MgZn3Se4 in P-43m, interstitial Co, an ordered alloy
functional: r2SCAN meta-GGA
remark: a lower state may be missing
unpaired electron count at charge +2: 3
unpaired electron count at charge +1: 2
unpaired electron count at charge 0: 1
Co site-projected magnetic moment inside the PAW augmentation sphere, defect charge +2: 2.37 μ_B
Co site-projected magnetic moment inside the PAW augmentation sphere, defect charge +1: 1.88 μ_B
Co site-projected magnetic moment inside the PAW augmentation sphere, defect charge 0: 1.22 μ_B

amorphous phase of In-Ga-Zn-O with 1:2:1 cation stoichiometry, Zn atom (bonded to 4 O; 3.89 Å from the defect) at an O vacancy (charge 0; the missing O was bonded to 1 In, 1 Ga and 1 Zn; nearest metals Ga at 1.6 Å, Zn at 1.8 Å, In at 2.5 Å, Zn at 3.2 Å and Ga at 3.3 Å)
functional: r2SCAN meta-GGA
remark: not checked against measurements; a learned potential made the glass; with the core hole its sign may differ
Zn 1s XPS binding energy shift (initial-state approximation) referenced to the mean of all Zn sites in the defect-free film: 0.01 eV
initial-state Zn 1s core-level binding energy shift relative to the same atom in the defect-free structure: -0.05 eV

amorphous In-Ga-Zn oxide (In:Ga:Zn = 1:1:2), O atom (bonded to 2 In and 1 Ga at 1.84 to 2.15 Å), defect-free, quenched sample 8
functional: r2SCAN meta-GGA
remark: such values missed their lab check; a learned potential made the glass
¹⁷O quadrupolar coupling constant C_Q: 4.45 MHz
EFG asymmetry parameter η: 0.63

luzonite Ga3AlAs4 in P-43m, Ru_{i} defect, ordered alloy
functional: r2SCAN with HSE06 band edges
remark: a lower state may be missing
zero-phonon transition energy for electron capture by the q = +1 defect: 1.00 eV
reorganisation energy λ for electron capture by a centre of charge +1: 0.16 eV
mean phonon energy of the q → q − 1 electron-capture transition with q = +1: 24 meV
lower-bound Huang-Rhys factor for capture of an electron by the defect with charge +1: 6.6
configuration-coordinate crossing-point barrier for electron capture by the +1 charge state: 1.09 eV
emission linewidth at 300 K for electron capture by the +1 charge state: 0.22 eV

wurtzite Al0.67Sc0.33N(0001) capacitor with short-circuited Mo(110) electrodes, 8 cation planes thick, ordered alloy with zigzag chains of the rarer cation, bcc Mo strained to fit the film, abrupt single-domain model, with Ru in place of the metal of the electrode's first plane at its top interface, at the bottom electrode
functional: RPBE on r2SCAN+rVV10 geometries
remark: the same calculation in r2SCAN+rVV10 missed its lab check; an electrode reconstructed; includes any change in the interface's bonding
change in electron Schottky barrier height on polarization reversal (P away from minus toward the electrode): -0.28 eV

O_i in a TiN(001)/a-Ta2O5/TiN(001) stack with 5.2 extra O atoms/nm², site 8.7 Å from the electrode's outer plane (interface 1, in a-Ta2O5), 8.6×10¹³ /cm²
functional: r2SCAN meta-GGA
remark: one site in one model
charge state at the electrode Fermi level: -2 e
number of electrons the electrode gains from the defect, from Bader analysis: -0.49
oxygen Bader charge: -1.30 e
nearest-neighbor distance of the O atom, to Ta: 2.060 Å

Si2N2O, O recoil, Si2N2O-type structure (a > b > c), 2 Si neighbours, 200 atoms, 0 K, knock-on launched ≈3° from one of its bond directions, towards that neighbour, 3° off the nearest bonded-neighbour direction, 84° to the c axis, 0.1 Å impact parameter with the Si atom 1.6 Å ahead, single 51.4 eV recoil
functional: r2SCAN molecular dynamics
remark: the pseudopotentials are a few % off in the closest collision
PE at 27.65 fs, referenced to the perfect lattice: 21.41 eV
PE at 42.01 fs, referenced to the perfect lattice: 34.81 eV
PE at 63.47 fs, referenced to the perfect lattice: 39.57 eV
PE at 92.6 fs, referenced to the perfect lattice: 39.75 eV
PE at 140.19 fs, referenced to the perfect lattice: 35.35 eV
PE at 210.32 fs, referenced to the perfect lattice: 32.78 eV

bare Nb(110), reaction SiH4 → SiH3* + H* (dissociative adsorption), 1.23 nm² cell
functional: r2SCAN+rVV10
remark: this method missed its lab check on barriers; a lower path may exist; no saddle was found
reaction barrier referenced to the starting point of the path: 0.00 eV

β-Si3N4, nearest-neighbor Mg_{Si}–Ti_{Si} pair, charge -1, spin 1/2, about C1 symmetry, nucleus: N with 2 Si at 1.74 Å and 1 Mg at 2.02 Å, with the most spin
functional: HSE06 hybrid DFT
isotropic part of the nitrogen-14 hyperfine tensor: 23.6 MHz
nitrogen-14 anisotropic hyperfine parameter (A∥ − a)/2: 36.0 MHz
quadrupolar coupling constant C_Q for nitrogen-14: 4.95 MHz
EFG asymmetry parameter η: 0.70
Voronoi spin population of the atom: 0.744 electrons
spin-up minus spin-down s occupation in the atom's PAW sphere: 0.018 electrons

clean Ge(001)-2×1 at an in-plane strain of −3.0%, neutral N atom on Ge's site, 1.20 nm² supercell
functional: r2SCAN+rVV10
average bond length between N in the outermost atomic layer and its host neighbors: 1.91 Å
mean N–host bond distance at a third-layer site between the dimer rows: 2.08 Å
mean host–N bond length for substitutional N in the fourth atomic layer between the dimer rows: 2.11 Å
mean N–host bond length in the fourth atomic layer (under a dimer row): 2.06 Å
mean N-host bond distance (N in the 6th atomic layer): 2.09 Å
average N–host bond length, ninth atomic layer: 2.09 Å

amorphous In-Zn oxide (In:Zn = 5:1), O atom (bonded to 2 In and 2 Zn; 2.91 Å from the defect) at an O vacancy holding two H (charge 0; as two H on metals; the missing O was bonded to 2 In and 1 Zn; nearest metals Zn at 1.9 Å, In at 2.2 Å, In at 2.4 Å, Zn at 3.2 Å and In at 3.4 Å)
functional: r2SCAN meta-GGA
remark: such values missed their lab check; a learned potential made the glass; the structure isn't a minimum in HSE06; the sign means little, as η is near 1
¹⁷O quadrupolar coupling constant C_Q: 3.27 MHz
EFG asymmetry parameter η: 0.91

diamond cubic Si in Fd-3m, Se on Si's site next to interstitial F, charge 0, spin 1/2, about Cs symmetry, nucleus: Se with 3 Si at 2.41 to 2.42 Å and 1 F at 2.50 Å, part of the defect, 2.42 Å from the atom with the most spin
functional: HSE06 hybrid DFT
remark: probably depends on the cell's size; sensitive to the k-mesh; the isotropic part lacks core polarization; in a test radical the isotropic part was over 25% off the all-electron value
principal value of A(⁷⁷Se) with the smallest absolute value: 524 MHz
principal value of A(⁷⁷Se) of intermediate magnitude: 524 MHz
⁷⁷Se A-tensor principal component of greatest magnitude: 591 MHz

Al(CH3)3* → Al(CH3)2* + CH3* elementary step on rhodium (111) with 1.3 acac ligands per square nanometre, 1.57 nm² cell, acac: acetylacetonate
functional: r2SCAN+rVV10//rev-vdW-DF2
remark: the same calculation in rev-vdW-DF2 missed its lab check on clean surfaces' barriers; the slab's lower magnetic state isn't used; the top lies below the separated reactants or products
activation barrier relative to the adsorbed reactant: -0.01 eV
energy of the activated complex relative to the reactant in the gas phase: -2.58 eV

gas-phase oxygen transfer NbCp(CO)3 + N2O → NbOCp(CO)3 + N2
functional: transition-state theory with Eckart tunneling on PW6B95-D3(BJ)//ωB97X-D3(BJ)
remark: the same calculation in ωB97M-V missed its lab check on rates; overstated, as the saddle lies below the reactants; a far lower saddle may exist
log10 of the bimolecular rate constant in cm³/(molecule·s) at 100 °C (high-pressure limit): -11.9
log10 of the bimolecular rate constant in cm³/(molecule·s) at 200 °C (high-pressure limit): -12.2
log10 of the bimolecular rate constant in cm³/(molecule·s) at 300 °C (high-pressure limit): -12.3
log10 of the bimolecular rate constant in cm³/(molecule·s) at 400 °C (high-pressure limit): -12.4

amorphous gallium zinc oxide with an atomic Ga:Zn ratio of 1:1, O atom (neighbours Ga at 1.81 Å (which has 4 O), Zn at 1.91 Å (4 O), Zn at 1.96 Å (4 O); 2.28 Å from the defect) at an O vacancy (charge +2; the missing O was bonded to 2 Ga and 1 Zn; nearest metals Ga at 2.0 Å, Ga at 2.1 Å, Zn at 2.1 Å, Ga at 2.2 Å and Ga at 3.2 Å)
functional: r2SCAN meta-GGA
remark: not checked against measurements; a learned potential made the glass; includes a lasting rearrangement of the glass; without the cell's charged background, about 0.2 eV higher per unit of positive charge; with the core hole its sign may differ
O 1s XPS binding energy shift (initial-state approximation) referenced to the mean of all O sites in the defect-free film: -0.31 eV
initial-state O 1s core-level binding energy shift relative to the same atom in the defect-free structure: -0.97 eV

diffusion of the pair of substitutional P and a vacancy on Ni sites along the Σ5 (310)[001] symmetric tilt grain boundary in CsCl-type NiAl
functional: r2SCAN meta-GGA
remark: not checked against measurements
point-defect segregation energy from bulk NiAl (negative if exothermic): -2.28 eV

amorphous In-Zn oxide (In:Zn = 1:3), O atom (bonded to 2 In and 2 Zn; 3.91 Å from the defect) at an O vacancy holding one H (charge -1; as H on metal; the missing O was bonded to 1 In and 3 Zn; nearest metals Zn at 1.5 Å, Zn at 1.9 Å, In at 2.2 Å, Zn at 2.7 Å and Zn at 2.9 Å)
functional: LAK on r2SCAN geometries
remark: such values missed their lab check; a learned potential made the glass; it may ionize in a larger cell; metals trap two of the electrons, and in HSE06 such forms are almost never as stable as charge +1
¹⁷O quadrupolar coupling constant C_Q: -2.03 MHz

amorphous phase of In-Ga-Zn-O with 1:4:1 cation stoichiometry, O atom (bonded to 1 In and 2 Ga; 2.75 Å from the defect) at an O vacancy holding two H (charge 0; as two H on metals; the missing O was bonded to 3 Ga and 1 Zn; nearest metals Ga at 1.7 Å, Ga at 2.0 Å, Ga at 2.4 Å, Zn at 2.7 Å and Ga at 3.5 Å)
functional: HSE06 on r2SCAN geometries
remark: such values missed their lab check; a learned potential made the glass
¹⁷O quadrupolar coupling constant C_Q: 3.95 MHz

hexagonal La2O3, nearest-neighbor N_{O}–Zr_{La} pair, charge 0, on the O site with 4 La at 2.37 to 2.45 Å, atom: O with 1 Zr at 2.05 Å and 3 La at 2.46 to 2.61 Å, 2.0 Å from the defect
functional: r2SCAN meta-GGA
ground-state q_Bader(O): -1.37 e
Bader charge difference Δq of O (defective minus pristine crystal): -0.01 e

dried a-SiO2 with strained, exposed Si atoms and 1.4 free OH groups per nm², N atom (bonded to 2 C and Zr; one of 3 alike) of intact adsorbed Zr(NEtMe)4, surface coverage 0.69 nm⁻²
functional: r2SCAN ΔSCF on r2SCAN+rVV10 geometries
remark: its lab check passed, but had no case like this; one small patch, and a learned potential made the glass; the surface is metastable, as it has a lower form; at best metastable, as a reacted form is lower
N 1s core-level binding energy (CLBE, from the surface's pre-adsorption vacuum level, aligned to one measured peak): 403.21 eV

a-Al2O3/a-InGaZnO4 stack, added Cl atom (bonded to 1 Zn at 2.36 Å and 1 Al at 2.49 Å with an angle of 141°; 0.5 Å into the amorphous InGaZnO4 from the interface) at an O vacancy with added 2 Cl (charge +2; 1.2 Å into the amorphous InGaZnO4 from the interface) in a stack
functional: PBEsol ΔSCF on HSE06 geometries
remark: atoms' shifts narrowly missed their lab check; one small model of the interface; includes a wider rearrangement of the stack
Cl 2p3/2 core-level binding energy referenced to the a-InGaZnO4 VBM (calibrated against one experimental line): 197.52 eV

aqueous cleavage of the Ge-O bond of Ge(GeH3)3-OH (a cluster model of germanium) by F⁻, 3 extra explicit H2O, [etchant] = 1 M, associative pathway
functional: PBE0-D3(BJ)/SMD//B3LYP-D4
remark: this method missed its lab check; rough, as its top isn't a saddle
lg(k/s⁻¹) per bond from Eyring theory at 25 °C and c(etchant) = 1 mol/L: -1.3

HfO2 (polar orthorhombic Pca2₁) doped with Be on 3.12% of the cation sublattice and charge-balanced by vacancies on 1.56% of O sites, biaxially strained (0%) (001) film, single Hf31BeO63 SQS, coherent polarization reversal, O-crossing path through Pbcm (cation planes traversed)
functional: r2SCAN meta-GGA
remark: the same calculation in r2SCAN+rVV10 missed its lab check; real films switch at far lower fields
intrinsic E_c from the steepest slope of the path (forward): 26.2 MV/cm
intrinsic coercive field from the maximum slope of the switching path, backward: 18.4 MV/cm

rearranged surface-fluorinated m-HfO2(-111) slab bearing F, with HF adsorbed at an areal density of 1.5 nm⁻², removal of one surface atom as H2O(g), 1.31 nm² supercell
functional: RPBE//r2SCAN+rVV10
remark: not checked against measurements; a rebuilt layer, which a real surface needn't reach; an upper bound
energy of removal at the most favourable site found, using surface ligands where any are needed: 0.51 eV

H-terminated InN(0001) apart from the reaction site, reaction AlCl3(g) + NH2* → NH(AlCl2)* + HCl(g) (exchange with a surface group; the two bonds swap partners) at a surface In atom, three out of four top-layer atoms carry H, as does an In next to the site, 1.30 nm² simulation cell
functional: r2SCAN+rVV10
remark: not checked against measurements; the surface rearranged as it relaxed
E_ads before reaction (negative = bound): -2.54 eV

wurtzite Zn0.67Mg0.33O with 4.17% of the anions replaced by Se, zero external stress, random alloy modelled by one Zn32Mg16O46Se2 SQS
functional: r2SCAN+rVV10
average Bader charge of Zn: 1.25 e
average Bader charge of Mg: 1.74 e
average Bader charge of O: -1.43 e
average Bader charge of Se: -0.91 e

P42/nmc-phase Hf0.5Zr0.5O2 whose cation sites are 3.12% Ba and whose O sites are 1.56% vacant, the vacancies compensating the dopant, lattice-matched to the polar phase's (001) plane under +1% biaxial strain, own minimum-energy orientation, cation disorder from a single Zr16Hf15BaO63 SQS
functional: r2SCAN meta-GGA
remark: the same calculation in r2SCAN+rVV10 missed its lab check; the tetragonal cell is distorted, and is tetragonal only on average
energy relative to the polar orthorhombic Pca2_1 film: 57.4 meV per formula unit

dissociation of adsorbed MoOCl4 into MoOCl3* and Cl* on Si-terminated MoSi2(112) (tetragonal phase) bearing 6.5 CH3 per nm², supercell area of 1.24 nm²
functional: harmonic transition-state theory on optB88-vdW//rev-vdW-DF2
remark: the same calculation in rev-vdW-DF2 missed its lab check on clean surfaces' barriers; the layer has a lower arrangement that the search missed; the barrier may be too high, as the path starts above the reactants' lowest state; the surface itself rearranges; the layer rearranges into a higher form than its reference, and a lower one may exist; may include a further rebuilding of the surface; any barrier to entering the layer is left out; may be too fast, as any rise to the separated fragments isn't counted
log₁₀ of the reaction probability per gas-surface collision at 300 °C, without blocking by the layer: 0.0

Al2Ti in Cmmm, random distribution of Ti on the Al sublattice, orientational average without atomic motion, starting from ferromagnetic order, defects on 9% of aluminum positions or 6.2 out of 100 sites in the crystal
functional: r2SCAN + Kubo-Greenwood on PBEsol geometries
remark: this functional tends to overestimate metals' moments; relaxed without spin
residual resistivity ρ_↑ of the spin channel parallel to the initial magnetic moments: 280 μΩ·cm
residual resistivity ρ_↓ of the spin channel antiparallel to the initial magnetic moments: 250 μΩ·cm

Si-H bond of SiH(NH2)2-H, a model cluster for hydrogen-rich nitride or polysilazane, oxidized by aqueous HO2⁻, with 3 extra water molecules treated explicitly, 1 mol L⁻¹ etchant, oxidation via a multistep mechanism
functional: ωB97M-V/SMD//B3LYP-D4
remark: this method missed its lab check; probably overstates the barrier, as another protonated group would leave first; probably too high, as this functional overestimates saddles with a long O-O bond
ΔG‡ at 25 °C (maximum rise in G from the reactants or any prior minimum): 73.4 kJ/mol
lg(k/s⁻¹) per bond from Eyring theory at 25 °C and c(etchant) = 1 mol/L: -0.1

rhombohedral Sb2Te3 in R-3m, Er on Sb's site, with the pure elements as reservoirs
functional: rev-vdW-DF2 with HSE06 band edges
remark: an unsure finite-size correction; the guest's 4f shell is frozen; not checked against measurements
E_form (E_F at midgap): -2.91 eV
favoured charge state with the Fermi energy at the middle of the band gap: 0.00 e

oxidation of the Ge–Si bond in GeH2(OH)-SiH3 (a cluster model of SiGe) by aqueous H2O2 in the presence of F⁻, stepwise oxidation mechanism, with 3 additional explicit waters, etchant as a preformed complex at 1 M
functional: B3LYP-D4/C-PCM
remark: this method missed its lab check; ωB97M-V's barriers for Ge and SiGe are far above those from measured etch rates
Gibbs free energy increase at 25 °C between the two points that define the ωB97M-V barrier: 74.5 kJ/mol